formula	space group	system	functional	DOS near EF (about ±0.4 eV) [states/eV per atom]
ScPd	Pm-3m	neutral Pd vacancy, 32-atom cell	HSE06	0.518
Pt2Si	P31m	Rh substituting for Pt (11-fold site), 1 in 18	HSE06	0.195
HfPd₉Sn₂ intermetallic	P4/mmm, No. 123	point defect Va_Pd[0] (site 3 of 4), 24-atom simulation cell	r2SCAN+SOC	0.256
In₇N₆As	P1, No. 1	point defect Va_N[0] (site 3 of 6), 28-atom simulation cell	LDA	0.145
Mo2PtC	P-3m1	B substituting for C, 1 in 9	HSE06	0.526
Ta3NbW4	Pmmm	Sc substituting for Nb, 1 in 4	MS-B86bl	0.810
Ru₂Rh intermetallic	P3m1, No. 156	-	r²SCAN	0.967
TiNb2Cu	P4mm	-	r2SCAN+SOC	0.979
calcium palladium germanide CaPd₄Ge₂	P4₂/mnm, No. 136	point defect Li_Pd, 1/16 substitution	PBEsol	0.455
CaScSn₆ intermetallic	P4/mmm, No. 123	point defect Sr_Ca, 1/4 substitution	r²SCAN	0.430
TaTi₂C₂Si	P3̄m1, No. 164	point defect Nᵢ[0], 48-atom simulation cell	r2SCAN+SOC	0.266
MgYIn intermetallic	P6̄2m, No. 189	-	r²SCAN	0.282